Formula	Method	Remark	Computed Eg (Tauc) [eV]	Index of refraction at 633 nm
amorphous Si64B20Ge16 oxide	r2SCAN with HSE06's shift	a learned potential made the glass	6.16	1.485